Computed values

IrPd2 in I4/mmm
functional: r²SCAN
bulk modulus B: 238 GPa

Ca2ScBiO6 in R-3
functional: MACE-MPA-0 (machine-learned potential)
bulk modulus B: 128 GPa

CuCo3Ni2 in Amm2
functional: EAM (force field)
bulk modulus B: 168 GPa

Fe3Co3Pd2 in P4mm
functional: EAM (force field)
bulk modulus B: 182 GPa

Ga3AlBSb5 in R3m
functional: GGA-PBEsol
bulk modulus B: 58 GPa

TaMo2Si2C5 in P3m1
functional: PET-OMAD-S (machine-learned potential)
bulk modulus B: 221 GPa

ZrIrCo4 in F-43m
functional: PET-OMat-S (machine-learned potential)
bulk modulus B: 190 GPa

MgSc2GeO6 in P-6m2
functional: SevenNet-0 (machine-learned potential)
bulk modulus B: 154 GPa

In8P3Sb5 in Cm, Cm atomic arrangement with 54% mixed pairs
functional: PET-OMat-S (machine-learned potential)
bulk modulus B: 43 GPa

C13H6F4O4Se in P2_12_12_1
functional: r2SCAN+D3(BJ)
bulk modulus B: 12 GPa

PtAl4Sn in P4/mmm
functional: PET-OMat-S (machine-learned potential)
bulk modulus B: 78 GPa

CdCoO2 in P4/mmm
functional: GGA-PBEsol
bulk modulus B: 167 GPa

Al4GeSb2Se in I-42m
functional: GGA-PBEsol
bulk modulus B: 56 GPa

orthorhombic cadmium titanate in Pnma
functional: r²SCAN
bulk modulus B: 211 GPa
experimental value: bulk modulus = 212 GPa (perovskite, adiabatic aggregate value)

Y6CuAuAl4 in I4/mmm, lattice parameters set to Sc6CuAuAl4 values
functional: GGA-PBEsol
bulk modulus B: 140 GPa

Ba2Ca2Sb2Se in I4/mmm
functional: SevenNet-0 (machine-learned potential)
bulk modulus B: 26 GPa

TiPd5Si in P4/mmm
functional: r²SCAN
bulk modulus B: 190 GPa

Na2ZnBr4 in Cmmm
functional: PET-OMat-S (machine-learned potential)
bulk modulus B: 15 GPa

Mn5Ga2Sn in I-4m2
functional: PET-OMat-S (machine-learned potential)
remark: not the ground state
bulk modulus B: 82 GPa

LiVRhTl in F-43m
functional: GGA-PBEsol
bulk modulus B: 141 GPa

Al6As3Sb2Bi in C2/m
functional: SevenNet-0 (machine-learned potential)
bulk modulus B: 62 GPa

MgAl2Se2Te2 in C2
functional: GGA-PBEsol
bulk modulus B: 33 GPa

Hf6AlGa2N3 in C2/m
functional: PET-MAD-S 1.6 (machine-learned potential)
bulk modulus B: 146 GPa

MgPd6In in P4/mmm
functional: GGA-PBEsol
bulk modulus B: 162 GPa